Computed values

DFT-LDA predicts that Br2 Te10 Ti15 [Cm] (close pair) (remark: doubtful: it includes the strain energy of another functional's geometry) has a binding energy Eb of the defect pair (negative for attraction) of -0.016 eV.

PBEsol+DMFT predicts that Al2 C1 N5 Ti8 [P-3m1] has a maximum long-time d-shell magnetic moment in the paramagnetic phase of 0.076 μB and a maximum equal-time d-shell moment of 1.540 μB.

rVV10 predicts that a two-dimensional crystal of S1 Se5 Sn2 Zr1 [Cm] (2 layers) has a cleavage energy of 0.4 J m⁻².

vdW-DF2 predicts that substitutional palladium on the platinum site (Pd_Pt) in Ir2 Pt1 [P-3m1] (1 in 9) has a DOS within ~0.4 eV of EF of 1.192 states/eV per atom.

HSE12 predicts that the (10-10) surface of MgSc2Hf [R-3m] (4.6 Å film) has a calculated energy gap of 0.0 eV.

HISS gives the (010) surface of EuIrSn2 [Cmcm] (16.5 Å film) (remark: doubtful: it includes the strain energy of another functional's geometry) a surface energy of 0.7 J m⁻².

rev-vdW-DF2 gives Mo2 S10 Ta2 W1 [Cm] a DOS within ~0.4 eV of EF of 0.346 states/eV per atom.

DFT-LDA gives Mo1 O11 Ta2 W1 [R3m] (remark: doubtful) a hole eff. mass (directional harmonic avg.) of 2.207 m₀.

HSE06 hybrid DFT gives La5 S1 Se4 [I4/mmm] a DOS within ~0.2 eV of EF of 0.464 states/eV per atom.

vdW-DF2 predicts that a neutral missing strontium atom (V_Sr) in Li2 Se2 Sr1 [P-3m1] (30-atom cell, from the pure elements) (remark: doubtful: it includes the strain energy of another functional's geometry) has an E_form of 6.4 eV.

HSE12s gives the (11-20) Cd1 Hg1 S2 surface [P3m1] (6.2 Å film) a calculated lowest direct band-gap energy E_dir of 2.631 eV.

DFT (PBEsol) gives Pd3Te [I-4] a heat of formation of -0.2 eV per atom.

LDA+U gives the (11-20) O4 Pu1 Sr1 surface [R-3m] (7.8 Å film) a magnetic moment per atom of 0.3 Bohr magnetons per atom.

HISS gives the (010) Cu1 Rh5 Y6 surface [Cmmm] (14.3 Å film) (remark: doubtful: it includes the strain energy of another functional's geometry) a surface energy of 1.3 J m⁻².

r2SCAN meta-GGA gives the (110) Fe1 Ga1 V1 surface [I4mm] (18.1 Å film) a surface energy of 1.9 J m⁻².

optB88-vdW gives a (110)-oriented film of Ir1 Sc1 Y1 Zn1 (about 10 Å thick) a DOS within ~0.2 eV of EF of 0.778 states/eV per atom.

HSE06 hybrid DFT gives the (001) Mn1 Pt2 Zn8 surface [Immm] (10.5 Å film) (remark: not the ground state) a magnetic moment per atom of 0.3 Bohr magnetons per atom.

r2SCAN meta-GGA gives the (10-10) Co1 Fe2 surface [P-3m1] (3.4 Å film) (remark: doubtful) a WF of 4.1 eV.

MACE-MPA-0 (machine-learned potential) gives Ga3 In1 N2 Sb2 [Cm] a B0 of 59 GPa.

mBEEF predicts that Bi2Se3O10 [C2/c] (remark: doubtful: it includes the strain energy of another functional's geometry) has a heat of formation of -1.1 eV per atom.

r2SCAN meta-GGA gives the (110) Cr1 Ni5 Zn4 surface [P4/mmm] (5.5 Å film) a spin polarisation of the electronic states near the Fermi level of 29.65 % and a maximum atom-resolved spin moment of 3.585 μB.

r2SCAN meta-GGA predicts that the (110) surface of Mn2CoSb [F-43m] (6.3 Å film) has a magnetic moment per atom of 2.2 Bohr magnetons per atom.

r2SCAN+SOC gives the (100) Al8 Mo3 surface [C2/m] (13.5 Å film) a DOS within ~0.2 eV of EF of 0.399 states/eV per atom.

r2SCAN meta-GGA gives substitutional tin on the gallium site (Sn_Ga) in Ga1 Ir1 Ti1 Zn1 [F-43m] (1 in 8) (remark: doubtful: the moment doesn't fit the electron count, so bands are partly filled on this k-mesh) a net spin magnetic moment per cell of 0.778 μB and a maximum atom-resolved spin moment of 0.067 μB.

HSE06 hybrid DFT gives Se substituting for Te in SrTeO3 [P21/c] (1 in 8) a ΔE_sub of 0.2 eV.

DFT (PBEsol) gives the (110) Cu1 Ni1 Sc1 surface [I4mm] (9.0 Å film) a surface energy of 1.4 J m⁻².

r2SCAN meta-GGA predicts that Mo2 W5 [R-3m] has a DOS within ~0.4 eV of EF of 0.473 states/eV per atom.

HSE06 hybrid DFT gives the (010) Ag1 Al1 Sr2 surface [P21/m] (4.7 Å film) (remark: doubtful: it includes the strain energy of another functional's geometry) a surface energy of 0.6 J m⁻².

r2SCAN+SOC predicts that substitutional sodium on the niobium site (Na_Nb) in Nb2C (niobium hemicarbide) [P-3m1] (1 in 18) has a DOS within ~0.4 eV of EF of 0.452 states/eV per atom.

DFT (PBEsol) predicts that substitutional zinc on the tin site (Zn_Sn) (site 1 of 2) in Au4 Hf2 Sn4 Zr1 [Fmm2] (1 in 12) has a ΔE_sub of 1.7 eV.

r2SCAN+rVV10 gives a neutral missing oxygen atom (V_O) in Ag2 Cr1 O2 [P-3m1] (35-atom cell, from the pure elements) (remark: doubtful: it includes the strain energy of another functional's geometry) an E_form of 4.5 eV.

r2SCAN meta-GGA gives a neutral missing aluminum atom (V_Al) (site 2 of 3) in Al8 Ni1 Zr2 [P4/mmm] (33-atom cell) a mean outward NN displacement Δr around the defect of -0.033 Å and a largest host-atom relaxation distance of 0.060 Å.